DFT results

We ran r²SCAN+rVV10 on SnLiKS2 in C2/m and found that its χ (monolayer) is 2.54 eV, its layer thickness between outermost atomic planes is 5.70 Å, its interlayer spacing in the crystal is 7.41 Å and its closest interlayer contact distance is 3.87 Å. When SnF2 in C2/m is calculated with r²SCAN+rVV10, the χ (monolayer) is 1.68 eV, the layer thickness between outermost atomic planes is 2.08 Å, the interlayer spacing in the crystal is 4.41 Å and the closest interlayer contact distance is 3.23 Å.